HISS predicts that a regular In-O bond near the interface of amorphous Al2O3 on amorphous InGaZn4O7 (2.0 Å into the amorphous InGaZn4O7 from interface 2, total charge 0, reaction: among the atoms of In-O + HF, a step that breaks In-O, Zn-F, Zn-O, Zn-O, O-H and Al-O and forms In-F, Zn-O, Zn-O, Zn-F, O-Al, Al-O and O-H) (remark: one path at one site in one model; a more direct path may be much lower; not checked against measurements) has an energy of the transition state relative to the neutral site alone and HF in the gas of 0.56 eV. HSE06 hybrid DFT gives normal In-O bond near the interface of a-Al2O3 on a-In3GaZn2O8 (1.7 Å into the amorphous In3GaZn2O8 from interface 1, total charge 0, reaction: among the atoms of In-O + HF, a step that breaks In-O, Zn-O, O-Al and O-H and forms Ga-F, In-O, In-O and O-H) (remark: one path at one site in one model; a more direct path may be much lower; not checked against measurements) an energy of the transition state relative to the neutral site alone and HF in the gas of 1.04 eV. HISS predicts that normal In-O bond near the interface of a-HfO2 on a-InGaZn4O7 (0.7 Å into the amorphous InGaZn4O7 from interface 2, total charge 0, reaction: among the atoms of In-O + HF, a step that breaks Ga-F, Zn-O, Zn-O, Zn-O, O-Hf, Hf-O, Hf-O and O-H and forms Zn-F, Zn-O, Zn-O, O-Hf, O-Hf, Hf-O, Hf-O and O-H) (remark: one path at one site in one model; a more direct path may be much lower; an end point may not be fully relaxed; may include a change elsewhere in the stack; more than one step, with one saddle converged; not checked against measurements) has an energy of the transition state relative to the neutral site alone and HF in the gas of 0.21 eV. RPBE predicts that a regular Si-O bond near the interface of orthorhombic Hf0.5Zr0.5O2(100) on amorphous SiO2 (0.6 Å into the amorphous SiO2 from interface 1, total charge 0, reaction: among the atoms of Si-O + HF, a step that breaks Hf-O, Hf-O, Si-O, Si-F and O-H and forms Hf-O, Hf-O, Si-F, Si-O and O-H) (remark: one path at one site in one model; a more direct path may be much lower; may include a change elsewhere in the stack; more than one step, with one saddle converged; not checked against measurements) has an energy of the transition state relative to the neutral site alone and HF in the gas of 1.53 eV.